monoclinic hafnium oxide, vacancy-barium pair (V_O–Ba_Hf), O site surrounded by 3 Hf atoms averaging 2.08 Å away, m_tot(q = -1) = 1 μB, m_tot(q = -2) = 0 μB | HSE06 (remark: the host also self-traps holes; such values missed their lab check) | emission linewidth at 0 K for hole capture by the -2 charge state: 0.48 eV